DFT results

formula & system & theory & remark & pKa value at 25 °C \\
\hline
aqueous acid–base equilibrium [Zr(C4H3O6)(OH)(H2O)3] ⇌ H⁺ + [Zr(C4H3O6)(OH)2(H2O)2]⁻ & ligand, in any protonation state: L-tartrate & PBE0-D3(BJ)/SMD//B3LYP-D4 with no outer waters and a literature proton hydration energy & the same calculation in ωB97M-V/SMD missed its lab check; the method's mean absolute error on like measurements is 4.1 log units & 7.7 \\